Calculated properties

an isolated pair of neutral Co and Ir atoms, lowest electronic state found, the interaction energy over the bare nuclei's repulsion | scalar-relativistic r2SCAN (remark: not checked against measurements; r2SCAN's free Co atom has a configuration that isn't the lowest in CCSD(T); lacks spin-orbit coupling, which matters here) | Coulomb screening function at an internuclear distance of 1.6 Å: 0.000169 | Coulomb screening function at an internuclear distance of 1.8 Å: -9.45e-05 | Coulomb screening function at an internuclear distance of 2 Å: -0.000192